{"formula": "amorphous In-Ga-Zn oxide (In:Ga:Zn = 3:1:2)", "case": "O atom (bonded to 2 In and 1 Ga; 2.71 Å from the defect) at an O vacancy holding two H (charge 0; as two H on metals; the missing O was bonded to 2 In and 1 Ga; nearest metals In at 1.8 Å, Ga at 2.1 Å, In at 2.4 Å, Ga at 3.1 Å and Zn at 3.4 Å)", "xc": "DFT (r2SCAN)", "remark": "not checked against measurements; a learned potential made the glass; includes a lasting rearrangement of the glass; with the core hole its sign may differ", "initial-state O 1s binding energy relative to the average for oxygen in the defect-free film [eV]": 0.06, "defect-induced initial-state shift in the O 1s binding energy of the same atom [eV]": -0.02}
{"formula": "Mo/Si-terminated Cr3Si-type Mo3Si(100) with one C atom adsorbed in each surface cell", "case": "A = 95 Å² per surface cell", "xc": "DFT (r2SCAN)", "average Mo–C bond length between deposited atoms and the substrate [Å]": 2.00}
{"formula": "Si on Mo's site in free-standing monolayer 2H-MoSe2", "xc": "r2SCAN+rVV10", "remark": "such values missed their lab check", "(1+/0) charge transition level above the VBM [eV]": -0.08, "(1+/0) charge transition level below the CBM [eV]": 1.65, "charge-state transition energy E(+1/0) on the absolute vacuum scale [eV]": -5.66, "(0/1-) charge transition level above the VBM [eV]": 0.95, "(0/1-) charge transition level below the CBM [eV]": 0.62, "charge-state transition energy E(0/-1) on the absolute vacuum scale [eV]": -4.63}
{"formula": "gaseous dicarbonyl(cyclopentadienyl)cobalt (CoCp(CO)2)", "case": "Co atom (bonded to 7 C), free molecule", "xc": "r2SCAN on r2SCAN+rVV10 geometries", "ground-state Bader charge of Co [e]": 0.57, "Co Bader charge (core-hole state, incl. hole charge) [e]": 0.48}
{"formula": "electron-impact ion-pair formation from gas-phase SnBrI2 giving rearranged SnI2⁺ and Br⁻", "xc": "B2GP-PLYP-D3(BJ)//ωB97X-D3(BJ)", "remark": "not checked against measurements", "thermodynamic energy threshold E_thr at 0 K [eV]": 6.97}
{"formula": "bare amorphous InGaZnO4", "case": "C atom (bonded to H, O and 2 C) of intact adsorbed iPrOH, coverage 0.86 per nm²", "xc": "HSE06 ΔSCF on r2SCAN+rVV10 geometries", "remark": "its lab check passed, but had no case like this; one small patch, and a learned potential made the glass", "binding energy Eb of the carbon 1s level with respect to the vacuum level of the surface without adsorbates (calibrated to one measured line) [eV]": 292.73}
{"formula": "oxygen vacancy with incorporated hydrogen near the interface between amorphous Al2O3 and the amorphous InGaZn4O7 beneath it", "case": "0.4 Å into the a-Al2O3 from interface 2", "xc": "HISS", "remark": "one site in one model; a nearby site is lower; a lower state of another sort isn't counted; includes a wider rearrangement of the stack; an unsure charge correction; a lower structure may be missing; the passivant doesn't stay bonded at the defect; not checked against measurements", "detachment energy of hydrogen as a free atom when the Fermi level lies at the valence band edge of amorphous InGaZn4O7 [eV]": 7.06, "detachment energy of hydrogen as a free atom when the Fermi level lies at midgap of amorphous InGaZn4O7 [eV]": 5.36, "binding energy Eb referenced to an isolated H atom, positive for a bound state, for the Fermi level at the conduction band minimum of amorphous InGaZn4O7 [eV]": 3.66}
{"formula": "a single Cu adatom on Ta(110) with Si in a quarter of its top layer", "xc": "DFT (PBEsol)", "remark": "not checked against measurements; the added element's arrangement is assumed", "ΔE_hop, easy direction [eV]": 0.690, "activation energy for adatom exchange with a surface atom [eV]": 0.672}
{"formula": "CaPtCd", "sg": "Pnma", "case": "r2SCAN structure, axes b < a < c", "xc": "hybrid DFT (HSE06)", "ballistic conductance per unit area across the (001) plane [×10¹⁵ S/m²]": 0.454, "ballistic conductance per unit area across the (100) plane [×10¹⁵ S/m²]": 0.408, "ballistic conductance per unit area across the (010) plane [×10¹⁵ S/m²]": 0.411, "ballistic conductance per unit area across the (110) plane [×10¹⁵ S/m²]": 0.447, "ballistic conductance per unit area across the (101) plane [×10¹⁵ S/m²]": 0.421, "ballistic conductance per unit area across the (011) plane [×10¹⁵ S/m²]": 0.447}
{"formula": "additional aluminum atom in the amorphous Ru50Zr50 matrix", "case": "largest-void insertion with ionic relaxation, mean of the per-site values", "xc": "RPBE on r2SCAN geometries", "remark": "not checked against measurements; a learned potential made the glass", "E_sol (ref. bulk Al) [eV]": -0.74, "solution energy at the saddle point of the lowest-barrier hop, relative to bulk Al [eV]": 0.30}
{"formula": "gaseous Mn(CO)⁻", "case": "quintet, anion of: carbonylmanganese", "xc": "ωB97X-D3(BJ)", "Mn–C interatomic distance [Å]": 2.059}
{"formula": "monoclinic hafnia", "sg": "P21/c, no. 14", "case": "Hf-site vacancy (VHf), overall spin moment 0 μB when the defect charge is -2, 1 μB when it is -3, metastable arrangement when it is -3", "xc": "HISS", "remark": "one charge is never the lowest (negative U); a lower electronic state was found; one vibration describes it poorly; such values missed their lab check", "electron–phonon coupling strength (Huang–Rhys factor) in charge state -2, from the geometry of charge state -3": 39, "ħω_eff, charge state q = -2, along the -2/-3 configuration coordinate [meV]": 99, "electron–phonon coupling strength (Huang–Rhys factor) in charge state -3, from the geometry of charge state -2": 130, "ħω_eff, charge state q = -3, along the -2/-3 configuration coordinate [meV]": 32}
{"formula": "the gas-phase dissociative ionization e⁻ + InMe2(OH) → InMe2 + OH⁺ + 2 e⁻", "xc": "B2GP-PLYP-D3(BJ)//ωB97X-D3(BJ)", "remark": "not checked against measurements", "thermodynamic energy threshold E_thr at 0 K [eV]": 16.90}
{"formula": "RuCl(CO) adsorbed on Ru/Si-terminated CsCl-type RuSi(110)", "xc": "rev-vdW-DF2", "smallest bond length between Ru of the adsorbate and Si of the surface [Å]": 2.31, "shortest Ru(adsorbate)–Ru(surface) bond length [Å]": 2.83, "smallest bond length between Cl of the adsorbate and Ru of the surface [Å]": 2.51, "intra-adsorbate Ru–C bond length [Å]": 1.87, "intra-adsorbate C–O bond length [Å]": 1.17, "intra-adsorbate Ru–Cl bond length [Å]": 2.34}
{"formula": "gas-phase reaction BMe2(NEt2) → BMe2 + NEt2", "xc": "a collision-limit estimate on CCSD(T)//PBE0-D3(BJ)", "remark": "not checked against measurements", "log10 of the upper-bound first-order rate constant (s⁻¹) in the high-pressure limit at 200 °C": -36.8, "log10 of the upper-bound first-order rate constant (s⁻¹) in the high-pressure limit at 300 °C": -26.8, "log10 of the upper-bound first-order rate constant (s⁻¹) in the high-pressure limit at 400 °C": -19.8}
{"formula": "CCHCHCH(C)O/Ru(10-11) adsorption system", "xc": "optB88-vdW//rev-vdW-DF2", "remark": "the same calculation in rev-vdW-DF2 missed its lab check", "formation energy E_f with respect to gaseous CH4, H2O and H2 [eV]": 4.71}
{"formula": "180° wall with an (010) wall plane in the polar o-phase (Pca2_1) of ZrO2", "case": "with the tetragonal pattern kept and the polar layers in register", "xc": "HSE06 on r2SCAN+rVV10 geometries", "remark": "not checked against measurements", "EDW [mJ/m²]": 282.5, "rigid-wall hopping barrier for one step, O staying in its cation tetrahedron [mJ/m²]": 11.3}
{"formula": "O interstitial in amorphous In-Ga-Zn-O (In:Ga:Zn = 1:3:6)", "case": "at a site where it rests at charge 0 as a peroxide ion, with O bonded to Ga at 1.95 Å, Zn at 2.00 Å, Zn at 2.23 Å, and O bonded to In at 2.31 Å, In at 2.36 Å, Fermi level at the conduction band minimum, against ½O2", "xc": "HISS", "remark": "a learned potential made the glass; not checked against measurements, and a related check on crystals missed; a single hole may be bound too weakly; one site in one model", "formation energy at charge -1 [eV]": 0.08}
{"formula": "tetragonal TiTaN2", "sg": "I41/amd, no. 141", "case": "vacancy-mediated Al diffusion, atomically ordered alloy, impurity substituting for nitrogen and paired with a vacant nitrogen site", "xc": "optB86b-vdW on r2SCAN geometries", "remark": "the same calculation in r2SCAN missed its lab check; diffusion in real samples may be far faster", "diffusion activation energy at the equilibrium vacancy concentration, N2 reference [eV]": 3.49}
{"formula": "iodine transfer from adsorbed SiClI to the Si-terminated (10-11) surface of hexagonal MoSi2 to form adsorbed SiCl", "xc": "harmonic transition-state theory on r2SCAN+rVV10//rev-vdW-DF2", "remark": "the same calculation in rev-vdW-DF2 missed its lab check on barriers; the surface itself rearranges; the saddle has no imaginary mode on a rigid slab; the barrier may be too low, as DFT didn't follow the whole path", "log10(kf/s⁻¹) at 200 °C": 9.7, "log10(kf/s⁻¹) at 300 °C": 10.2, "log10(kf/s⁻¹) at 400 °C": 10.6, "log10(k_rev/s⁻¹) at 300 °C, per site at unit coverages": 4.4}
{"formula": "amorphous-state HfF4", "case": "ligand transfer F* + BCl3 → Cl* + BFCl2, which hands Cl to a top Hf atom (originally bonded to 6 F), cell area 1.39 nm²", "xc": "r2SCAN+rVV10", "remark": "one site of one small amorphous model", "ZPE correction to the transition-state energy (vs. separated reactants) [eV]": 0.02, "change in zero-point energy on adsorption, before reaction [eV]": 0.04, "zero-point vibrational energy correction to the overall reaction energy, separated reactants to separated products [eV]": 0.02}
{"formula": "amorphous In-Ga-Zn-O (In:Ga:Zn = 2:1:1)", "case": "Ga atom (bonded to 4 O at 1.76 to 1.88 Å), quenched structure 7, no defects", "xc": "r2SCAN with semicore states", "remark": "such values missed their lab check; a learned potential made the glass", "quadrupole interaction constant C_Q of the ⁷¹Ga nucleus [MHz]": -24.6}
{"formula": "OH-terminated amorphous SiO2 (4.1 OH nm⁻²)", "case": "reaction O-H* + AsH3 → O-AsH2* + H2, supercell area of 1.45 nm²", "xc": "r2SCAN+rVV10", "remark": "one patch of a glass that a learned potential made; the slab has a lower form", "partial charge of the reacting O atom at the transition state from Bader analysis [e]": -1.50, "partial charge of the reacting As atom at the transition state from Bader analysis [e]": 1.14}
{"formula": "isolated TiO2(001) slab of 6 cation layers cleaved from bulk anatase (I41/amd)", "case": "double-sided adsorption, 1 H2O per side per (2×2) cell of 57 Å²", "xc": "one-shot HSE06 on r2SCAN+rVV10 orbitals and geometries", "remark": "not checked against measurements; sensitive to the arrangement of H; one-shot gaps come out too wide in this compound; the k-mesh can miss a band edge", "electron affinity E_vac − EC (avg. of both sides) [eV]": 3.64, "calculated Eg (counting any surface states) [eV]": 4.0}
{"formula": "gas-phase dissociative electron attachment e⁻ + Hf(NMe2)2(OH)2 → Hf(NMe2)2(OH) + OH⁻", "xc": "PBE0-D3(BJ)//ωB97X-D3(BJ)", "remark": "not checked against measurements", "thermodynamic energy threshold E_thr at 0 K [eV]": 3.95}
{"formula": "cuprite (copper(I) oxide)", "case": "Na dopant on a Cu site paired with a H interstitial (Na_Cu–H_i), charge 0, C1 but nearly Cs symmetry, local vibrational mode: the highest of 3", "xc": "RPBE at r2SCAN's lattice", "wave number within the harmonic approximation [cm-1]": 1133}
{"formula": "a-In-Zn-O (cation ratio In:Zn = 1:3)", "case": "O atom (neighbours Zn at 1.95 Å (which has 4 O), Zn at 1.97 Å (4 O), Zn at 1.98 Å (4 O), Zn at 2.00 Å (5 O); 2.35 Å from the defect) at interstitial H (charge 0; as H on metal; nearest metals Zn at 1.7 Å, Zn at 1.8 Å, Zn at 2.8 Å, Zn at 2.9 Å and In at 2.9 Å)", "xc": "LAK on r2SCAN geometries", "remark": "a learned potential made the glass; the structure isn't a minimum in HSE06; this form is never the stable one in HSE06", "s-orbital spin population in the atom's PAW sphere [electrons]": 0.005, "np↑ − np↓ within the atomic PAW sphere [electrons]": 0.150}
{"formula": "(100)-oriented Si0.5Ge0.5 with a 2×1 surface whose dimer atoms each carry one H", "case": "etch step (*Ge)2(*GeH)Si(OH) + H2O(g) → (*Ge)2Si(OH)2 + *GeH2 (H2O breaking the Si-Ge dimer bond), central Si with r(Si–O) = 1.66 Å and r(Si–Ge) = 2.39, 2.39, 2.46 Å before reaction, scissile bond 2.46 Å, A_cell = 1.22 nm²", "xc": "r2SCAN+rVV10", "remark": "one random arrangement of the alloy", "ZPE correction to Ea (adsorbed state → TS) [eV]": -0.03, "zero-point energy correction to the TS energy with respect to the isolated reactants [eV]": 0.06, "vibrational zero-point correction to ΔE_ads of the unreacted molecule [eV]": 0.09, "ΔZPE of reaction, from isolated reactants to product [eV]": 0.00}
{"formula": "a-In-Zn-O (cation ratio In:Zn = 1:5)", "case": "interstitial H (charge 0; as H on metal; nearest metals Zn at 1.7 Å, Zn at 1.7 Å, In at 2.8 Å, Zn at 3.0 Å and In at 3.0 Å)", "xc": "LAK on r2SCAN geometries", "remark": "not checked against measurements; a learned potential made the glass; the structure isn't a minimum in HSE06; this form is never the stable one in HSE06", "standard deviation of the full EPR spectrum due to In, Ga and H hyperfine splittings [mT]": 8.8, "rms EPR linewidth ΔB_rms (whole pattern, In, Ga and H hyperfine structure, top-contributing nucleus left out) [mT]": 7.0, "spin participation ratio (as a fraction of a cell of about 150 atoms)": 0.105}
{"formula": "gas-phase reaction AsCl2(OiPr) → AsCl2 + OiPr", "xc": "a collision-limit estimate on r2SCAN-D4//PBE0-D3(BJ)", "remark": "not checked against measurements", "log10 of the upper-bound first-order rate constant (s⁻¹) in the high-pressure limit at 200 °C": -13.1, "log10 of the upper-bound first-order rate constant (s⁻¹) in the high-pressure limit at 300 °C": -7.3, "log10 of the upper-bound first-order rate constant (s⁻¹) in the high-pressure limit at 400 °C": -3.3}
{"formula": "cleavage of the RuCl3–Cl bond in gas-phase RuCl4", "xc": "B2GP-PLYP-D3(BJ)//ωB97X-D3(BJ)", "remark": "not checked against measurements; a ground state's spin is unsure", "0 K bond dissociation energy [eV]": 2.62}
{"formula": "bixbyite-structure Y2O3(111) fluorinated to 3.1 F per nm²", "case": "reaction Y* + 3 F* + Al(CH3)3(g) → Y vacancy + YF2(CH3)(g) + AlF(CH3)2(g) at a top Y atom (originally bonded to 3 O and 3 F), cell area 1.94 nm²", "xc": "ωB97M-V//r2SCAN+rVV10", "remark": "r2SCAN+rVV10 missed its lab check on which materials etch", "overall reaction energy per atom removed [eV]": 9.59}